Calculated properties

Compound; Space group; Case; Method; Remark; Result
cubic Tb-Ni-In compound TbNi4In; F-43m, no. 216; (100) face; RPBE; on (100), nearest to Ni; "activation barrier Ea for dissociating gaseous CO on the surface, calculated with the RPBE functional 0.10 eV; RPBE activation energy for CO* dissociation 1.74 eV; transition-state energy ETS for dissociative adsorption of CO with the RPBE functional 0.10 eV; RPBE dissociative adsorption energy of CO (adjacent fragments) -0.92 eV"
tetragonal Th3Ni2B2C3; I4/mmm, no. 139; (001) face; RPBE; on the first side of (001), with the saddle 1.27 eV below the gas; activation barrier Ea for dissociating gaseous CO on the surface, calculated with the RPBE functional 0.00 eV
MoNi2P3; P-6m2; (10-13) surface; RPBE; -; "activation barrier Ea for dissociating gaseous CO on the surface, calculated with the RPBE functional 1.19 eV; RPBE activation energy for CO* dissociation 2.37 eV; transition-state energy ETS for dissociative adsorption of CO with the RPBE functional 1.19 eV; RPBE E_ads(CO, molecular) -1.18 eV; RPBE dissociative adsorption energy of CO (adjacent fragments) -0.51 eV"